First-principles data

Compound, Space group, Case, Functional, Remark, Result
bare rutile SnO2(110), -, "band of the symmetric Hf-O stretch of O bonded to Hf and two Sn (mixed with the skeletal bend at Sn bonded to six O; one mode per cell) at the reacting site after the step HfCl4 → HfCl3* + Cl*, supercell cross-section 1.3 nm²", DFT (PBEsol), such values missed their lab check in r2SCAN+rVV10; the product may have lower forms, harmonic wavenumber 631 1/cm
"HfO2(-111) (monoclinic, clean surface)", -, "band of the antisymmetric Si-C stretch of CH3 bonded to Si (mixed with the rock of CH3 bonded to Si; skeletal bend at Si bonded to two C, N and O; one mode per cell) at the reacting site after the step SiMe2(NMe2)2 → SiMe2(NMe2)* + NMe2*, supercell cross-section 1.3 nm²", r2SCAN+rVV10, such values missed their lab check in r2SCAN+rVV10; the product may have lower forms, harmonic wavenumber 802 1/cm; ν̃_harm with H replaced by ²H 725 1/cm
amorphous InGaZnO4 with 6.9 OH/nm², -, "band of the Si-O stretch of O bonded to Ga and Si (one mode per cell) at the reacting site before the step O-H* + O-SiH2(NEt2)* → (O)2SiH2* + HNEt2 (earlier: SiH2(NEt2)2 binds at O-H and loses NEt2 as HNEt2), supercell cross-section 1.2 nm²", rev-vdW-DF2, "such values missed their lab check in r2SCAN+rVV10; one small patch, and a learned potential made the glass", harmonic wavenumber 936 1/cm
"SiO2(101) (α-cristobalite, 4.9 single silanols/nm²)", -, "band of the bend of CH bonded to two C and O (mixed with the umbrella of CH3 bonded to C; 6 modes per cell) at the reacting site after the step O-H* + Hf(OiPr)4 → O-Hf(OiPr)3* + iPrOH, supercell cross-section 1.6 nm²", DFT (PBEsol), such values missed their lab check in r2SCAN+rVV10; another conformer than in r2SCAN+rVV10; the product may have lower forms, intensity-weighted harmonic frequency ΣI_iω_i/ΣI_i 1301 1/cm
A-La2O3, -, "vacancy–aluminum complex (Va_O–Al_La), charge -1, at a 4-fold site of O, C1 but nearly Cs symmetry, local vibrational mode: the highest of 2", r2SCAN meta-GGA, "its lab check passed, but had no case like this", harmonic wavenumber 587 1/cm; harmonic vibrational frequency with ¹⁸O substituted for ¹⁶O at an O site 1.84 Å from the defect Al atom 581 1/cm
"NH2/NH-terminated β-Si3N4(0001) (6.0 NH2 nm⁻², 6.0 NH nm⁻²)", -, "band of the Si-N stretch of NH bonded to Hf and Si (one mode per cell) at the reacting site after the step N-H* + Hf(MeCp)2Me(OMe) → N-Hf(MeCp)2(OMe)* + CH4, supercell cross-section 1.5 nm²", r2SCAN+rVV10, such values missed their lab check in r2SCAN+rVV10; the product may have lower forms, harmonic wavenumber 881 1/cm
hydroxylated wurtzite ZnO(0001) (5.6 bridging OH/nm²), -, "band of the Zn-O stretch of OH bonded to Mo and Zn (one mode per cell) at the reacting site after the step O-H* + MoO2Cl2 → O-MoO2Cl* + HCl, supercell cross-section 1.1 nm²", DFT (PBEsol), such values missed their lab check in r2SCAN+rVV10; the slab has an unscreened polarization field; the product may have lower forms, harmonic wavenumber 347 1/cm
zinc-blende SiGe, F-43m, "vacancy of Ge next to interstitial O, an ordered alloy, charge 0, C2v symmetry, local vibrational mode: the 5th highest of 5, in a phonon gap", r2SCAN meta-GGA, "its lab check passed, but had no case like this", harmonic wavenumber 255 1/cm
"Mo(110) with 0.5 ML O in threefold hollows, (2×1)", -, "band of the symmetric N-H stretch of NH2 bonded to Mo and N (one mode per cell) at the reacting site after the step N2H4 → NHNH2* + H* (N2H4 dissociates at a bond to H), supercell cross-section 1.1 nm²", r2SCAN+rVV10, such values missed their lab check in r2SCAN+rVV10; the product may have lower forms, harmonic wavenumber 3341 1/cm; Morse-estimated fundamental ν_01 3173 1/cm; ν̃_harm with H replaced by ²H 2411 1/cm
bare Ir(111), -, "band of the antisymmetric Mo-O stretch of O bonded to Ir and Mo (one mode per cell) at the reacting site after the step MoO2Cl2 → MoO2Cl* + Cl*, 1.0 nm² cell", r2SCAN+rVV10, such values missed their lab check in r2SCAN+rVV10; the product may have lower forms, harmonic wavenumber 783 1/cm
Ru(0001) (clean), -, "band of the skeletal bend at N bonded to two C and two Ru (mixed with the rock of CH3 bonded to N; symmetric Ru-N stretch of N bonded to two C and two Ru; the highest in wavenumber of 3 such; one mode per cell) at the reacting site before the step NMe2* → MeN=CH2* + H* (earlier: NMe2 is adsorbed alone), supercell cross-section 1.0 nm²", DFT (PBEsol), such values missed their lab check in r2SCAN+rVV10, harmonic wavenumber 500 1/cm
cubic C, "Fd-3m, No. 227", "interstitial nitrogen atom (N_i), charge 0, C2v symmetry, local vibrational mode: the 2nd highest of 2", PBEsol at r2SCAN's lattice, -, harmonic wavenumber 1462 1/cm
Si(001)-(2×1) surface terminated with hydrogen except at the reaction site, -, "band of the symmetric Si-H stretch of SiH3 bonded to Si (one mode per cell) at the reacting site after the step SiH3CH3(g) → SiH3* + CH3* (at the two atoms of one dimer (bare Si and bare Si)), supercell cross-section 2.4 nm²", r2SCAN+rVV10, the product may have lower forms, harmonic wavenumber 2191 1/cm; Morse-estimated fundamental ν_01 2113 1/cm; ν̃_harm with H replaced by ²H 1559 1/cm
alpha-SnO, "P4/nmm, No. 129", "hydrogen–nitrogen complex (H_i–N_O), charge 0, C1 but nearly Cs symmetry, local vibrational mode: the highest of 4, mainly a stretch of N-H", HSE06 at r2SCAN's lattice, -, harmonic wavenumber 3367 1/cm
wurtzite GaN, -, "manganese–boron complex (Mn_Ga–B_Ga), charge +1, C1 symmetry, local vibrational mode: the 2nd highest of 10", HSE06 at r2SCAN's lattice, may lie within the host's longitudinal optical band, harmonic wavenumber 769 1/cm
hydroxylated α-Al2O3(0001) with a bridging OH density of 15.3 nm⁻², -, "band of the bend of OH bonded to two Al (mixed with the rock of CH3 bonded to Si; the 3rd highest in wavenumber of 3 such; 3 modes per cell) at the reacting site before the step O-SiMe3* + AlMe3 → O-AlMe2* + SiMe4 (earlier: SiMe3(NMe2) binds at O-H and loses NMe2 as HNMe2), supercell cross-section 1.4 nm²", DFT (PBEsol), such values missed their lab check in r2SCAN+rVV10, intensity-weighted harmonic frequency ΣI_iω_i/ΣI_i 803 1/cm
h-BN, P63/mmc, "C on B's site next to N on B's site, at the measured lattice, charge 0, C1 symmetry, local vibrational mode: the only one, mainly a stretch of N-C", DFT (PBEsol), may lie within the host's longitudinal optical band, harmonic wavenumber 1571 1/cm
bixbyite Y2O3, -, "hydrogen–hafnium complex (H_i–Hf_Y), charge -1, C1 symmetry, local vibrational mode: the 2nd highest of 3", RPBE at r2SCAN's lattice, -, harmonic wavenumber 1090 1/cm
W(110) (clean), -, "band of the bend of CH bonded to two C and W (mixed with the bend of CH bonded to two C and three W; C-C stretch of CH bonded to two C and W; the higher in wavenumber of 2 such; one mode per cell) at the reacting site after the step RuCp2 → Ru(C5H5)* + C5H5*, supercell cross-section 1.1 nm²", r2SCAN+rVV10, such values missed their lab check in r2SCAN+rVV10; the product may have lower forms, harmonic wavenumber 1005 1/cm
alpha-BeO, -, "hydrogen–lithium complex (H_i–Li_Be), charge 0, Cs symmetry, local vibrational mode: the only one, mainly a stretch of O-H", HSE06 at r2SCAN's lattice, "rough, as the stretch pulls hard on its neighbours", harmonic wavenumber 3822 1/cm
bare GaAs(110) surface with no adsorbates, -, "band of the Mo-Cl stretch of Cl bonded to Mo (one mode per cell) at the reacting site after the step MoO2Cl2 → MoO2Cl* + Cl*, supercell cross-section 1.4 nm²", rev-vdW-DF2, the product may have lower forms, harmonic wavenumber 434 1/cm
4H-SiC, -, "gallium–carbon complex (Ga_Si–C_Si), 4H polytype, charge -1, Cs symmetry, local vibrational mode: the highest of 4, mostly of atoms other than the defect's C, in a phonon gap", HSE06 at r2SCAN's lattice, "its lab check passed, but had no case like this", harmonic wavenumber 710 1/cm
"clean (001) surface of Si0.25Ge0.75, 2×1-reconstructed", -, "band of the bend of SiH bonded to two Ge and Si (the higher in wavenumber of 2 such; one mode per cell) at the reacting site after the step BH3(g) → BH2* + H* (at the two atoms of one dimer (bare Si and bare Si)), supercell cross-section 2.5 nm²", r2SCAN+rVV10, the product may have lower forms, harmonic wavenumber 613 1/cm; ν̃_harm with H replaced by ²H 448 1/cm
zinc-blende CdTe, F-43m, "In on Cd's site next to P on Te's site, charge 0, C3v symmetry, local vibrational mode: the 2nd highest of 2, 2-fold degenerate", PBEsol at r2SCAN's lattice, -, harmonic wavenumber for a supercell of 64 lattice sites with single-k-point sampling 281 1/cm
zinc blende GaP, "F-43m, No. 216", "hydrogen–magnesium complex (H_i–Mg_Ga), charge 0, Cs symmetry, local vibrational mode: the highest of 6, mainly a stretch of P-H", PBEsol at r2SCAN's lattice, "the cell may be too small; rough, as the stretch pulls hard on its neighbours", harmonic wavenumber for a supercell of 64 lattice sites with single-k-point sampling 2222 1/cm